[HSE06] ilmenite CdSnO₃ [R3̄], uniaxial strain ε = +1% along [112̄0]: calculated band gap = 2.8 eV [measured: unstrained CdSnO3 (ilmenite, R-3): band gap 3.07 eV]
[PET-OMat-S (machine-learned potential)] tetragonal MnB [I4₁/amd]: elastic constant C44 = 183.2 GPa, Poisson's ratio (Hill average) = 0.229, longitudinal speed of sound in a polycrystal = 8.342 km/s, transverse speed of sound in a polycrystal = 4.946 km/s, elastic Debye temperature = 804.9 K [measured: MnB (Pnma): Debye temperature 356 K (calorimetric, low-temperature specific heat)]
[r²SCAN] CaCdOS [P63mc], +1% uniaxial strain along [0001]: mean electron mass = 0.29 electron masses
[HSE06] rhombohedral CdHg₃Zn₃Te₇ [R3m], biaxial ε_∥ = +1.2%, (0001) plane: calculated smallest direct gap = 0.747 eV
[MS0] tetragonal ScRhSnAl₄ [P4/mmm]: density of states within about 0.2 eV of the Fermi level = 0.343 states/eV per atom
[HSE06] hexagonal Ti₃Co₂Al₃ [P6̄2m]: elastic constant C33 = 288.1 GPa, elastic constant C44 = 100.6 GPa, Poisson's ratio (Hill average) = 0.245, longitudinal speed of sound in a polycrystal = 7.508 km/s, transverse speed of sound in a polycrystal = 4.364 km/s, elastic Debye temperature = 593.4 K
[r²SCAN] orthorhombic Cu₂ZnGeS₂Se₂ [Fmm2]: volume = 20 Å³ per atom
[LDA (VWN)] Mn3Pt12Cu [P4/mmm]: calculated band gap = 0.0 eV
[PET-OMat-S (machine-learned potential)] orthorhombic CoPtZrSi₂ [F222]: shear modulus (Hill average) = 76.23 GPa, Young's modulus (Hill average) = 199.6 GPa, Poisson's ratio (Hill average) = 0.309, longitudinal speed of sound in a polycrystal = 5.545 km/s, transverse speed of sound in a polycrystal = 2.912 km/s, elastic Debye temperature = 394.6 K
[HSE06] orthorhombic ordered Ag₂In₀.₅Ga₀.₅ [Cmcm], biaxial ε_∥ = -1%, (100) plane: volume = 18 Å³ per atom
[r2SCAN+D3(BJ)] SnHf2S5Te [P3m1]: energy of formation = -1.0 eV per atom
[mBJ] monoclinic CuBS₂ [P2₁], uniaxial strain ε = +1.5% along [001]: mean electron mass = 1.79 electron masses
[HSE06+BSE] ScInC3N6 [Cm], on the lattice of YScC3N6: binding energy of the lowest direct exciton = 0.634 eV, energy of the lowest bright exciton = 2.571 eV
[WC] WS₂, free-standing 2D crystal, ε_biax = -0.5% in plane: electron affinity = 3.6 eV
[PET-OMat-S (machine-learned potential)] tetragonal Sc₃Co₂Zn [P4/mmm] (remark: not the ground state): volume = 16 Å³ per atom
[HSE06] trigonal Ru₄Cu₅Al₃ [P3m1]: calculated band gap = 0.0 eV
[r²SCAN] tetragonal Yb₂Eu₂Bi₂O [I4/mmm], biaxial ε_∥ = +1.5%, (001) plane (remark: doubtful: the average over energy may be far from the value at the Fermi level itself, and can even change the other way): density of states within about 0.2 eV of the Fermi level = 0.666 states/eV per atom
[r2SCAN+D3(BJ)] monoclinic LiH₄PCO₃ [P2₁/c], uniaxial strain ε = -2.4% along [010]: longest distance from H to its first shell of neighbours = 1.090 Å, mean transverse strain = 0.768 %
[PBEsol] rhombohedral HfCr₃C₂N₂ [R3̄m] (remark: not the ground state): elastic constant C33 = 371.0 GPa, elastic constant C44 = 79.23 GPa, Poisson's ratio (Hill average) = 0.287, longitudinal speed of sound in a polycrystal = 6.291 km/s, transverse speed of sound in a polycrystal = 3.439 km/s, elastic Debye temperature = 541.7 K
[HISS] rhombohedral AlBi₂Se₄ [R3̄m]: calculated band gap = 0.0 eV
[PBEsol] tetragonal Fe₂CoPt₂Ni [P4mm]: energy of formation = -0.1 eV per atom
[PET-OMAD-S (machine-learned potential)] hexagonal diamond Si [P63/mmc], +2.25% shear strain between [11-20] and [0001]: energy relative to the unstrained cell = 1.321 meV/atom, shear stress = 0.944 GPa
[HSE06] tetragonal Fe₂NiB [I4̄], uniaxial strain ε = +3% along [100]: calculated band gap = 0.0 eV
[PBEsol] tetragonal La₃Ni₂N₆ [I4/mmm], at a pressure of 6 GPa: volume = 13 Å³ per atom